DFT results

Task: estimate the DFT (r2SCAN) result for N_O in amorphous In-Ga-Zn-O (In:Ga:Zn = 3:2:1) (charge +1, as N bonded to an O, with O bonded to In at 2.23 Å, In at 2.31 Å, In at 2.54 Å, and N bonded to In at 2.07 Å, In at 2.12 Å, In at 2.15 Å) (remark: a learned potential made the glass).
Answer: d_O-N 1.494 Å, harmonic wavenumber of the highest localised defect vibration (host immobilised) 827 1/cm, Bader charge of that O -0.89 e and Bader charge of that N -0.88 e

Task: estimate the harmonic transition-state theory on rev-vdW-DF2 result for C6* (chain) → CCCCC* + C* on Al-terminated Al3Ti(110) (chain-C6: a chain of bare carbon atoms) (remark: this method missed its lab check on barriers; the barrier may be too low, as DFT didn't follow the whole path).
Answer: 200 °C forward rate constant, log10(k/s⁻¹) -0.1, 300 °C forward rate constant, log10(k/s⁻¹) 2.1, 400 °C forward rate constant, log10(k/s⁻¹) 3.7 and log10 of the reverse reaction rate per site in s⁻¹ at unit coverages and 300 °C 5.2

Q: What does DFT (r2SCAN) give for an B atom inserted into amorphous Ru50Ta50 (relaxed from the largest voids, mean over sites) (remark: this method missed its lab check; a learned potential made the glass; single hops understate the barrier to diffusion)?
A: The energy barrier of the most facile single hop is 1.13 eV.

Q: What does r²SCAN+rVV10 give for one Ru atom on free-standing pristine monolayer 1T-HfS2 (remark: this method missed its lab check)?
A: The binding energy at the global-minimum site with respect to the free atom, positive if bound is 4.53 eV, the saddle-point energy for passing through, measured from the free-atom limit is -1.91 eV, the formation energy at the most stable site, referenced to bulk Ru is 2.14 eV and the E_TS for penetration vs. bulk Ru is 4.76 eV.

Task: estimate the hybrid DFT (HSE06) result for a substitutional K impurity at the Zr site in ZrO2 (zirconium dioxide) in #29 (remark: this charge state isn't settled).
Answer: distance between K and its nearest neighbor O in the -3 charge state 2.31 Å and Δr(K) from the lattice site, q = -3 0.09 Å

Q: What does ωB97M-V//ωB97X-D3(BJ) give for the gas-phase atomization of CdS to Cd + S (remark: not checked against measurements)?
A: The D_0 is 1.05 eV.

Task: estimate the r²SCAN + a Boltzmann size-effect model result for C40 vanadium disilicide ((10-10) top surface, current in that plane and perpendicular to [-12-10], single crystal with fully diffuse surfaces) (remark: not checked against measurements; its bulk resistivity comes from a calculation that missed its lab check).
Answer: resistivity of a 5 nm wide square wire at 295 K 50.9 micro-ohm cm, resistivity of a 10 nm wide square wire at 295 K 41.5 micro-ohm cm and resistivity of a 20 nm wide square wire at 295 K 37.3 micro-ohm cm

Q: What does LAK on r²SCAN geometries give for bulk SiGe (F-43m) in which 3.7% of the silicon sites are occupied by nitrogen (impurity density 8.7×10²⁰ cm⁻³) (ordered alloy, periodic array of neutral dopants, at the undoped r2SCAN lattice, no spin-orbit coupling) (remark: not checked against measurements)?
A: The calculated in-gap impurity band centroid above the valence band edge is 0.54 eV, the calculated offset from the valence band maximum to the bottom of the in-gap dopant band is -0.07 eV, the calculated E_top − E_VBM for the impurity band in the gap is 0.96 eV, the occupancy of the in-gap impurity band is 50 %, the N-projected weight of the in-gap impurity band is 15 % and the contribution of the atoms neighboring N to the in-gap impurity band is 39 %.

Task: estimate the r²SCAN+rVV10 result for H2Se/β-Si3N4(0001) with 6.0 NH2 and 6.0 NH per nm² (coverage 0.67 per nm², intact) (remark: not checked against measurements; at best metastable, as a reacted form is lower in r2SCAN+rVV10).
Answer: E_ad (negative values indicate attraction to the surface) -0.32 eV

Q: What does ωB97M-V/SMD//B3LYP-D4 give for the first transition state in the aqueous cleavage of the Si-N bond of SiH3-NHSiH3 (a cluster model of hydrogen-rich nitride or polysilazane) by HF2⁻ (3 further explicit waters, etchant at 1 mol/L, associative path; at this point: Si-F forms and H transfer)?
A: The Wiberg bond index (WBI) for the Si-N bond to the departing group is 0.67, the IAO partial charge of the central Si is 0.97 e, the IAO atomic charge on the departing N atom is -1.05 e and the Si-F Wiberg bond order (forming bond) is 0.26.

Task: estimate the rev-vdW-DF2//r²SCAN+rVV10 result for the reaction Ru(EtCp)2 → Ru(EtCp)* + EtCp* (Ru(EtCp)2 = bis(ethylcyclopentadienyl)ruthenium) at a full inhibitor layer of acetylacetone (enol) (bound by Hacac → C5H7O2* + ½ H2; 2.7 per nm²) on clean W(110) (1.48 nm² cell) (remark: not checked against measurements; a structure isn't fully relaxed; from a constrained structure, not a true saddle; the inhibitors move aside, over an unknown barrier).
Answer: apparent barrier (transition state vs. separated reactants) 4.70 eV, surface reaction barrier starting from the adsorbed state 5.38 eV and change in transition-state energy due to the inhibitor (inhibited − uninhibited, most favorable site on each) 7.59 eV

Task: estimate the scalar-relativistic r²SCAN result for the Al–Cu pair (neutral atoms, isolated) (lowest electronic state found, positive if the Cu end is positive).
Answer: dipole moment at a separation of 1.8 Å 0.31 D and dipole moment at a separation of 2 Å 0.22 D

Q: What does ωB97M-V//ωB97X-D3(BJ) give for gaseous CoCl(CO)2 (name: dicarbonylchlorocobalt) (remark: not checked against measurements)?
A: The vertical ionization energy is 8.96 eV and the adiabatic ionization energy (AIE) is 8.45 eV.

Task: estimate the harmonic transition-state theory on rev-vdW-DF2 result for bond cleavage in Ta(NH2)I2* yielding Ta(NH2)I* + I* on ε-TaN(10-11) terminated by N atoms (remark: this method missed its lab check on barriers).
Answer: 200 °C forward rate constant, log10(k/s⁻¹) 10.9, 300 °C forward rate constant, log10(k/s⁻¹) 11.1, 400 °C forward rate constant, log10(k/s⁻¹) 11.3 and log10 of the reverse reaction rate per site in s⁻¹ at unit coverages and 300 °C 6.5

Q: What does rev-vdW-DF2 give for CCCHCCHO adsorbed on the Cu(111) surface (remark: this method missed its lab check)?
A: The energy of formation from CH4(g), H2O(g) and H2(g) is 8.55 eV.

Task: estimate the r²SCAN on r²SCAN+rVV10 geometries result for a C atom (in C2H6N; bonded to 3 H and N; one of 2 alike) of the adsorbed product of the step SiMe3* → SiMe2* + Me* (earlier: SiMe3(NMe2) dissociates at its bond to NMe2) on clean Mo(110) (coverage 0.89 per nm²) (remark: the product may have lower forms).
Answer: ground-state partial charge on C from Bader analysis 0.36 e, Bader charge on core-ionised C, counting the hole's positive charge -0.78 e and screening electrons gained by the adsorbate with the core hole (Bader count, which overstates charge transfer) 0.56

Q: What does scalar-relativistic Hartree-Fock give for the Na–Ga pair (neutral atoms, isolated) (lowest electronic state found, spin-unrestricted) (remark: unlike r2SCAN's)?
A: The number of spin-up minus spin-down electrons with the atoms 0.6 Å apart is 2.

Task: estimate the r²SCAN-D4//ωB97X-D3(BJ) result for bond scission in a free SnF2(NH2)2 molecule to form SnF2(NH2) and NH2 (remark: not checked against measurements).
Answer: D_0 2.76 eV

Q: What does DFT (r2SCAN) give for F-decorated O vacancy near the interface of amorphous SiO2 on amorphous InGaZnO4 (3.1 Å into the amorphous InGaZnO4 from interface 2) (remark: one site in one model; not checked against measurements)?
A: The E_b(F) referenced to F interstitial 5.1 Å inside a-InGaZnO4, bound > 0, E_F = E_C of a-InGaZnO4 is 2.21 eV.

Q: What does HSE06 on r²SCAN geometries give for a Ga atom (bonded to 6 O; 3.73 Å from the defect) at interstitial H (charge -1; as H on metal; nearest metals Ga at 1.6 Å, Ga at 1.7 Å, Ga at 2.9 Å, Ga at 3.1 Å and Ga at 3.2 Å) in amorphous oxide with a metal composition of In:Ga:Zn = 1:4:1 (remark: such values missed their lab check; a learned potential made the glass; usually not the lowest form at this charge; the sign means little, as η is near 1)?
A: The ⁷¹Ga C_Q is -12.9 MHz.

Task: estimate the RPBE result for copper at the Σ9 (221)[1-10] symmetric tilt grain boundary in fcc iridium (one solute atom per 0.89 nm²) (remark: only its sign in r2SCAN was checked against measurements).
Answer: Rice-Wang embrittlement energy per solute atom, signed negative for embrittlers and positive for cohesion enhancers, solute at its lowest-energy site on either fracture surface -0.60 eV

Task: estimate the TASK result for hydrogen interstitial close to the amorphous ZrO2/amorphous Al2O3 interface (5.8 Å into the amorphous ZrO2 from interface 2, bonded to 1 O at charge +1, bonded to 2 Zr at charge -1) (remark: one site in one model; shallow levels aren't counted).
Answer: stable charge state at the VBM of amorphous ZrO2 1 e and stable charge state at the CBM of amorphous ZrO2 -1 e

Task: estimate the r²SCAN+rVV10 result for an individual Sn atom on an uncovered MgO(100) substrate (unreacted with the surface) (remark: this method missed its lab check).
Answer: adatom binding energy E_b, free-atom reference (positive = bound) 1.52 eV

Q: What does optB88-vdW//r²SCAN+rVV10 give for the reaction O-H* + Si(nBu)(OH)3 → O-Si(nBu)(OH)2* + H2O (Si(nBu)(OH)3 = butyltrihydroxysilane) on a-SiO2 (4.1 OH/nm²) (1.45 nm² cell) (remark: r2SCAN+rVV10 missed its lab check on barriers; one patch of a glass that a learned potential made; the slab has a lower form)?
A: The surface reaction barrier starting from the adsorbed state is 1.33 eV and the apparent barrier (transition state vs. separated reactants) is -0.27 eV.